[transition-state theory on r2SCAN+rVV10] a-SiO2 with an OH site density of 4.1 sites/nm², tricarbonyl(2,3-dimethylbutadiene)ruthenium adsorbed on a full inhibitor layer of acetic acid (bound by AcOH + OH* → C2H3O2* + H2O; 3.4 per nm²), less one molecule per cell,, 1.45 nm² cell, gas at 10 Pa (remark: not checked against measurements; one patch of a glass that a learned potential made; the slab has a lower form; with estimated vibrations): log10(θ) at adsorption-desorption equilibrium for the intact molecule, 250 °C, reactions ignored = -8.3
[RPBE//rev-vdW-DF2] SiCl2CH3 surface species on an MoSi2(112) slab (tetragonal, Si-terminated) (remark: the same calculation in rev-vdW-DF2 missed its lab check; some starts fell apart, so it may be short-lived): reaction energy of formation from gaseous CH4, SiH4, HCl and H2 = -1.67 eV